First-principles data

Crystal; Space group; Case; Method; DOS near EF (about ±0.4 eV) [states/eV per atom]
F5 Pd1 Rb2; P4/mmm; oxygen on the fluorine site (OF) (6-fold site), 1/20 substitution; DFT-PBEsol; 0.153
NbWTe4; P-3m1; In substituting for W, 1 in 6; r2SCAN+rVV10+SOC; 0.615
B4 Ir4 La1; P42/n; aluminum on the boron site (AlB), 1/16 substitution; DFT-PBEsol; 0.305
Ga5 Rh3; P-1; -; hybrid DFT (HSE06); 0.201
L12 TiPd3; -; platinum on the palladium site (PtPd), 8.33% Pt-doped; optB88-vdW; 0.908
γ-MoC; -; lead on the molybdenum site (PbMo), 1/18 substitution; DFT (r2SCAN); 0.259
In3 Mg19 Sn2; P1; middle dopant–dopant configuration; hybrid DFT (HSE06); 0.384
Al1 B1 Ni3 Y1; P6/mmm; neutral aluminum-on-yttrium antisite defect (AlY) (next to 6 B, 12 Ni and 2 Y), 36 atoms/cell; DFT-PBEsol; 0.576
delta-AuSn; P63/mmc; Mo substituting for Au, 1 in 16; DFT (r2SCAN); 0.427
Nb1 S3 Se5 W3; Pm; -; rVV10; 0.282
Nb4N5; I4/m; Na substituting for Nb, 25% Na; r2SCAN-L; 0.185
Al2 As1 In1 N2; Cm; phosphorus on the nitrogen site (PN) (site 1 of 4), 1/12 substitution; hybrid DFT (HSE06); 0.031
Bi1 Co2 Nb6 Sb1; Pm; -; DFT (LDA); 0.831
In1 La3 Sn3; P-1; neutral lanthanum vacancy (VLa) (8-fold site), 28 atoms/cell; hybrid DFT (HSE06); 0.489
La1 P2 Pd4; P42/mnm; neutral nitrogen interstitial (N_i), 28 atoms/cell; r2SCAN+D3(BJ); 0.508
Ba1 Ca2 Pt1 Sr1; P4/mmm; neutral boron interstitial (B_i), 30 atoms/cell; r2SCAN+rVV10; 0.768
Ag1 Mg2 Ni1; P4/mmm; neutral silver-on-nickel antisite defect (AgNi), 32 atoms/cell; DFT (r2SCAN); 0.394
Ag4 Au4 Sn1; Imm2; -; SCAN; 0.275
P1 Rh4 Si1; R-3m; chlorine on the phosphorus site (ClP), 1/4 substitution; DFT (r2SCAN); 0.471
Ca3 Ge4 Ru4; I-43m; gallium on the germanium site (GaGe), 1/12 substitution; BEEF-vdW; 0.547
Ir1 Si1 Ta1; Pnma; hafnium on the tantalum site (HfTa), 25% Hf-doped; hybrid DFT (HSE06); 0.273
Mg1 Ni4 Sc1; F-43m; neutral nickel vacancy (VNi), 24 atoms/cell; optB86b-vdW; 0.881
V6Ge2P; P31m; neutral O interstitial, 27-atom cell; hybrid DFT (HSE06); 0.506
Al8 Co3 Cu2; Cmmm; -; r2SCAN+rVV10; 0.350